formula & space group & case & method & remark & result \\
\hline
Cu$_3$FeC$_6$N$_6$ & P$\bar{3}$1m, no. 162 & - & MVS & - & density of states within about 0.4 eV of the Fermi level 0.362 states/eV per atom; spin polarisation near the Fermi level -66.65 %; largest spin moment on one atom 0.808 μB \\
ordered Sn$_{0.125}$Ge$_{0.875}$ & I$\bar{4}$2m, no. 121 & - & HISS & - & density of states within about 0.4 eV of the Fermi level 0.344 states/eV per atom \\
ordered Hf$_{0.5}$Zr$_{0.5}$TaN & Imma, no. 74 & - & DFT-r2SCAN & - & density of states within about 0.4 eV of the Fermi level 0.426 states/eV per atom; highest zone-centre vibration of the computed cell 582.1 cm⁻¹; energy of mixing from ZrTaN and HfTaN in the P4/nmm structure 1.270 meV/atom \\
Al$_4$Ti$_2$Lu & I4/mmm, no. 139 & - & DFT-HSE06 & - & density of states within about 0.4 eV of the Fermi level 0.636 states/eV per atom; highest zone-centre vibration of the computed cell 377.8 cm⁻¹ \\
RuW$_2$Ta$_2$ & P$\bar{1}$, no. 2 & - & DFT (LDA) & - & density of states within about 0.4 eV of the Fermi level 0.731 states/eV per atom \\
NiAgO2 & P2/m & - & DFT-PBEsol & - & density of states within about 0.4 eV of the Fermi level 0.474 states/eV per atom; highest zone-centre vibration of the computed cell 648.9 cm⁻¹ \\
MoNbZrN$_3$ & P6$_3$22, no. 182 & - & DFT (LDA) & - & density of states within about 0.4 eV of the Fermi level 0.303 states/eV per atom \\
TaLaTe$_4$ & Cmc2$_1$, no. 36 & - & SG4 & doubtful: it relaxed to a cell whose proportions differ from the given one's by over 8% & density of states within about 0.4 eV of the Fermi level 0.461 states/eV per atom \\
indium monotelluride & Fm$\bar{3}$m, no. 225 & - & DFT-HSE06 & - & density of states within about 0.4 eV of the Fermi level 0.358 states/eV per atom \\
CoFe$_5$ & P$\bar{6}$2m, no. 189 & - & HISS & - & density of states within about 0.4 eV of the Fermi level 0.461 states/eV per atom \\
Ti$_2$HfS$_3$Se$_2$Te & Cm, no. 8 & - & r2SCAN+SOC & - & density of states within about 0.4 eV of the Fermi level 0.297 states/eV per atom \\
SnInCdMgSr & C2, no. 5 & - & DFT-r2SCAN & - & density of states within about 0.4 eV of the Fermi level 0.236 states/eV per atom; highest zone-centre vibration of the computed cell 220.4 cm⁻¹; energy of mixing from SrMg2InSn and SrCd2InSn in the I4mm structure -11.10 meV/atom \\
Nb$_2$Zr & Fmmm, no. 69 & - & DFT-PBEsol & doubtful: it relaxed to a cell whose proportions differ from the given one's by over 8% & density of states within about 0.4 eV of the Fermi level 1.381 states/eV per atom; highest zone-centre vibration of the computed cell 179.1 cm⁻¹ \\
Mo$_2$TiWTe$_8$ & Pmm2, no. 25 & under an applied pressure of 2 GPa & LAK & - & density of states within about 0.4 eV of the Fermi level 0.376 states/eV per atom \\
Ti6Cu2RuZn3 & Cmmm & - & DFT-PBEsol & - & density of states within about 0.4 eV of the Fermi level 0.870 states/eV per atom; shear modulus (Hill average) 43.43 GPa; Young's modulus (Hill average) 118.5 GPa; highest zone-centre vibration of the computed cell 283.1 cm⁻¹; energy of mixing from Ti2RuZn and Ti2CuZn in the P4/mmm structure -8.603 meV/atom; Poisson's ratio (Hill average) 0.364 \\
Zn$_3$PdNi$_2$Sc$_6$ & Cmmm, no. 65 & - & DFT-PBEsol & - & density of states within about 0.4 eV of the Fermi level 0.721 states/eV per atom; shear modulus (Hill average) 45.52 GPa; Young's modulus (Hill average) 118.4 GPa; highest zone-centre vibration of the computed cell 257.9 cm⁻¹; energy of mixing from Sc2PdZn and Sc2NiZn in the P4/mmm structure 6.952 meV/atom; Poisson's ratio (Hill average) 0.301 \\